DFT results

1. CaPtAl (space group Pbcm), (010) surface, 11.3 Å film: DFT-PBEsol (remark: doubtful) N(E) within ~0.2 eV of E<sub>F</sub> 0.484 states/eV per atom
2. Ti<sub>2</sub>RhS<sub>4</sub> (space group No. 12), (001) slab, 10.4 Å slab: DFT-PBEsol N(E) within ~0.2 eV of E<sub>F</sub> 0.552 states/eV per atom
3. Cu<sub>2</sub>Sb<sub>3</sub> (space group No. 167), (10-11) slab, 8.4 Å slab: DFT-r2SCAN N(E) within ~0.2 eV of E<sub>F</sub> 0.445 states/eV per atom
4. IrPt<sub>8</sub> (space group No. 139), (110) slab, 17.6 Å slab: HISS N(E) within ~0.2 eV of E<sub>F</sub> 1.094 states/eV per atom
5. Ag<sub>9</sub>Cu (space group No. 47): DFT-HSE06 N(E) within ~0.2 eV of E<sub>F</sub> 0.230 states/eV per atom
6. Ca<sub>2</sub>MgNi<sub>2</sub> (space group No. 71), (100) slab, 8.3 Å slab: OFR2 N(E) within ~0.2 eV of E<sub>F</sub> 0.616 states/eV per atom
7. Zr5Ru (space group C2/m), (100) surface, 15.4 Å film: r²SCAN+SOC N(E) within ~0.2 eV of E<sub>F</sub> 1.160 states/eV per atom
8. V<sub>2</sub>CS<sub>2</sub> (space group No. 164): DFT (LDA) N(E) within ~0.2 eV of E<sub>F</sub> 0.324 states/eV per atom
9. CmAs (space group No. 225), (001) slab, 11.6 Å slab: DFT-HSE06 N(E) within ~0.2 eV of E<sub>F</sub> 0.065 states/eV per atom, near-E<sub>F</sub> spin polarization 87.26 %, largest local spin magnetic moment μ<sub>spin</sub> 6.813 μB
10. BaYBi (space group No. 139): DFT (LDA) N(E) within ~0.2 eV of E<sub>F</sub> 1.467 states/eV per atom
11. Pt4Pd5Zn4 (space group I4/m), (110) surface, 13.7 Å film: DFT-PBEsol N(E) within ~0.2 eV of E<sub>F</sub> 0.620 states/eV per atom
12. TaWSi, (010) slab, film thickness ca. 9 Å, Miller indices {100} referred to the underlying tetragonal lattice: DFT-PBEsol N(E) within ~0.2 eV of E<sub>F</sub> 0.887 states/eV per atom
13. Nb2WCrC2 (space group P4mm), (110) facet, 11.1 Å film: DFT-HSE06 N(E) within ~0.2 eV of E<sub>F</sub> 0.381 states/eV per atom
14. TaRu<sub>2</sub>Ge (space group No. 139), (100) slab, 4.1 Å slab: DFT-PBEsol N(E) within ~0.2 eV of E<sub>F</sub> 0.851 states/eV per atom
15. SrAg<sub>2</sub>Bi<sub>2</sub> (space group No. 129): DFT-HSE06 N(E) within ~0.2 eV of E<sub>F</sub> 0.234 states/eV per atom
16. PtNi<sub>5</sub> (space group No. 164), (10-10) slab, 4.4 Å slab: DFT-r2SCAN N(E) within ~0.2 eV of E<sub>F</sub> 1.103 states/eV per atom, near-E<sub>F</sub> spin polarization -67.85 %, largest local spin magnetic moment μ<sub>spin</sub> 1.035 μB
17. SrCa<sub>2</sub>Al, (110) slab, roughly 8 angstroms thick, using the ordered phase's crystallographic axes, outermost calcium atoms replaced by yttrium: DFT-PBEsol N(E) within ~0.2 eV of E<sub>F</sub> 1.212 states/eV per atom
18. Pu<sub>2</sub>TaRh<sub>9</sub> (space group No. 164), (0001) slab, 6.8 Å slab: DFT-r2SCAN N(E) within ~0.2 eV of E<sub>F</sub> 1.672 states/eV per atom
19. Zr<sub>2</sub>AuAg (space group No. 123), (110) slab, 8.6 Å slab: HSEsol+SOC N(E) within ~0.2 eV of E<sub>F</sub> 0.884 states/eV per atom
20. TiSe<sub>2</sub> (space group No. 194), 2D slab, 2-layer-thick film: rev-vdW-DF2 N(E) within ~0.2 eV of E<sub>F</sub> 0.368 states/eV per atom
21. Y<sub>2</sub>ScCu<sub>3</sub> (space group No. 123), (101) slab, 9.6 Å slab: SOGGA N(E) within ~0.2 eV of E<sub>F</sub> 0.806 states/eV per atom
22. TiNbVIr, (110) slab, around 13 angstroms thick, outermost iridium swapped out for platinum: DFT-r2SCAN N(E) within ~0.2 eV of E<sub>F</sub> 0.828 states/eV per atom
23. Y<sub>3</sub>CoTe (space group No. 11), (010) slab, 7.8 Å slab: DFT-PBEsol N(E) within ~0.2 eV of E<sub>F</sub> 0.866 states/eV per atom
24. MgTiZn (space group No. 129), (100) slab, 7.9 Å slab: DFT-PBEsol N(E) within ~0.2 eV of E<sub>F</sub> 0.885 states/eV per atom